TiSi2TaC4 (P3m1, #156) by PBEsol => near-Fermi-level density of states (DOS, window half-width ≈ 0.4 eV) 0.252 states/eV per atom
orthorhombic CaTiO3 (Pnma, #62), (001) surface, 10.7 Å film by r²SCAN (remark: doubtful: it includes the strain energy of another functional's geometry) => surface formation energy 1.15 J/m²
alpha-Mg, (0001) surface, 10.3 Å film by PET-MAD-S 1.6 (machine-learned potential) => surface formation energy 0.64 J/m² [expt.: Mg (P63/mmc): mean surface energy = 0.79 J/m²]
AlPS4 (I-4), (100) surface, 11.1 Å film by HSEsol => EA 4.21 eV